Computed values

[HSE06 (partly with r2SCAN force constants) + T-matrix and Boltzmann transport] 4H-silicon carbide (space group #186), Cl_C, 4H polytype, hexagonal (h) C site, charge +3, no free-carrier scattering, 1e20 defects/cm³, averaged over directions (remark: the same calculation in r2SCAN missed its lab check on dopants that give free carriers; from a small supercell, whose images affect the defect strongly): LTC at 300 K with the defect modelled solely by its mass difference ΔM = 350 W m⁻¹ K⁻¹